1. double perovskite La$_{2}$MgGeO$_{6}$, absolute temperature 600 K: r²SCAN cubic forces at classical thermal displacements percent of harmonic 19, four phonon percent of heat carrying phonons scattering 24, tunnelling percent of conductivity 35
2. TaIrSi (Pnma, No. 62): r²SCAN + SOC (remark: The undoped crystal's own electrons and holes change the coefficient by 10 μV/K or more up to 10²¹ per cm³ at 300 K, up to 10²¹ at 600 K and up to 10²¹ at 900 K, and the second set's often at heavier doping and lower temperature too. Those values, of which some even have their sign reversed, hang on the overlap, and on giving electrons and holes the same relaxation time. HSE06 gives these bands no gap) undoped Seebeck coefficient (a, 300 K) 1 μV/K, undoped Seebeck coefficient (a, 600 K) -1 μV/K, undoped Seebeck coefficient (a, 900 K) -4 μV/K, undoped Seebeck coefficient (b, 300 K) -4 μV/K, undoped Seebeck coefficient (b, 600 K) -8 μV/K, undoped Seebeck coefficient (b, 900 K) -10 μV/K
3. Mg2TeSe (I-42d), holes: HSE06 + SOC Seebeck coefficient at 300 K (doping 1e+18 per cm³) 540 μV/K, Seebeck coefficient at 300 K (doping 1e+19 per cm³) 347 μV/K, Seebeck coefficient at 300 K (doping 1e+20 per cm³) 189 μV/K, Seebeck coefficient at 300 K (doping 1e+21 per cm³) 79 μV/K
4. PbBeF$_{4}$ (lead fluoroberyllate) (Pnma, No. 62): r²SCAN+rVV10 (remark: has imaginary modes) most imaginary phonon frequency -51 cm-1, highest phonon frequency 965 cm-1, highest longitudinal phonon frequency at gamma 965 cm-1